With HSE06 hybrid DFT, we obtain for Ag3ScAs2O8 (C2/m, No. 12) (at a pressure of 8 GPa) (remark: doubtful: two programs disagree under PBEsol) a computed band gap Eg of 2.7 eV.
Calculations on TiRuTe (F-43m) with GW (G0W0 from r2SCAN) yield a computed band gap Eg of 1.2 eV.
Calculations on ordered MgS0.2Se0.8 (Immm, No. 71) with DD-RSH-CAM yield a computed band gap Eg of 3.1 eV.
Calculations on LiSc2TaO6 (R3) (+2.25% biaxial strain in the (0001) plane, other dimensions held) with DD-RSH-CAM+SOC yield a computed band gap Eg of 7.4 eV.
With PET-OMat-S (machine-learned potential), we obtain for B6NP5 (Pmm2) a K0 of 169 GPa.
With r2SCAN meta-GGA, we obtain for NbTaAsSb (Imm2, No. 44) a cell length a of 3.585 Å, a cell parameter along the b axis of 3.562 Å, a lattice parameter c of 12.14 Å, a D_calc of 10.08 g/cm^3, a nearest-neighbor distance averaged over all atoms of 2.667 Å and an average distance d_avg from Sb to the 6 nearest atoms of 2.780 Å.
Calculations on CsSbBr6 (R-3, No. 148) with r2SCAN meta-GGA (remark: without LO-TO splitting) yield a maximum zone-center phonon frequency (no LO-TO splitting) of 218 1/cm.
Calculations on Zn2Ba2AsSbF2 (P4mm, No. 99) (uniaxially strained by -1.5% along [100], zero transverse strain) with DFT-LDA yield a ΔE vs. the undeformed cell of 1.523 meV/atom and a uniaxial stress σ (positive in tension) of -1.707 GPa.
With MGGAC, we obtain for CuBiO4 (Cmmm, No. 65) (-0.5% (001) biaxial strain) an electronic DOS in a window of about ±0.2 eV centered on the Fermi energy of 0.393 states/eV per atom.
With r2SCAN meta-GGA, we obtain for NbCo4Al (F-43m) (+1.5% uniaxial strain along [001]) a frequency of the lowest Γ-point optical mode (negative values denote imaginary frequencies) of 25.03 1/cm.
Calculations on SnSeTe (P63mc) with DFT-LDA yield a volume per atom of 27 Å^3/atom.
Calculations on BiAuOSe (Cmme) (on the lattice of YAuOSe) with rMS-RPBEl yield an electronic DOS in a window of about ±0.2 eV centered on the Fermi energy of 0.029 states/eV per atom.
Calculations on GaAlAsSb (R3m, No. 160) with r2SCAN meta-GGA yield a frequency of the lowest Γ-point optical mode (negative values denote imaginary frequencies) of 57.86 1/cm, an orientation-averaged phonon thermal conductivity at room temperature of 27.54 W/(m·K), a κL perpendicular to c at room temperature of 27.49 W/(m·K), a c-axis lattice thermal conductivity at room temperature of 27.63 W/(m·K) and an isotopically pure lattice thermal conductivity κ_pure at room temperature, averaged over x, y and z of 28.14 W/(m·K).
With MS-B86bl, we obtain for ordered AlP0.5Sb0.5 (R3m, No. 160) (at a pressure of 1 GPa) a volume per atom of 25 Å^3/atom.
With HSE06 hybrid DFT, we obtain for BaMgAg2In2 (P-3m1) a K0 of 43 GPa.
With r2SCAN meta-GGA, we obtain for CsKH2O2 (P1) (remark: doubtful: the cell and its end members may not have kept one structure) an excess enthalpy over a mechanical mixture of Cmc21 KHO and Cmc21 CsHO of 27.48 meV/atom.